Computed values

r2SCAN+U gives CaFe2O(BO3)2 (space group R32, #155) a net magnetization of 0.00 μ_B/atom.

r2SCAN+U predicts that RaCoO2Br (space group Cmcm, #63) has a net magnetization of 0.00 μ_B/atom.

DFT-r2SCAN gives V2Fe3Ge (space group P63/mmc, #194) a net magnetization of 0.00 μ_B/atom.

DFT-r2SCAN predicts that LaYSc (space group P4/nmm) has a net magnetization of 0.00 μ_B/atom.

DFT-r2SCAN gives Sr2Ni2Au (space group Immm, #71) a net magnetization of 0.02 μ_B/atom.

DFT-r2SCAN predicts that Sc7Sn3 (space group Immm, #71) has a net magnetization of 0.60 μ_B/atom.

Experimentally, SrRuO3 (Pnma) has a saturation moment per atom of 0.32 μB. DFT-r2SCAN gives tetragonal SRO (space group I4/mcm, #140) a net magnetization of 0.40 μ_B/atom.

DFT-r2SCAN predicts that Ti4RhBi2 (space group I4/mcm, #140) has a net magnetization of 0.00 μ_B/atom.

DFT-r2SCAN gives Sc3Co2Ge4 (space group C2/m) a net magnetization of 0.00 μ_B/atom.

DFT-r2SCAN gives Ca8Rh (space group Fm-3m) a net magnetization of 0.13 μ_B/atom.

r2SCAN+U gives Li4Mn3Sn(PO4)4 (space group Pm) a net magnetization of 0.18 μ_B/atom.

DFT-r2SCAN gives MnNiRh6 (space group P4/mmm, #123) a net magnetization of 0.00 μ_B/atom.

r2SCAN+rVV10 gives C10H14B2Cl4CuN2O4 (space group P-1) a net magnetization of 0.03 μ_B/atom.

DFT-r2SCAN predicts that FeIr4Al3 (space group P4/mmm, #123) has a net magnetization of 0.57 μ_B/atom.

r2SCAN+U gives NaTl2WF6 (space group C2/m) a net magnetization of 0.30 μ_B/atom.

DFT-r2SCAN gives Sc6Mg2N (space group Fm-3m, #225) a net magnetization of 0.00 μ_B/atom.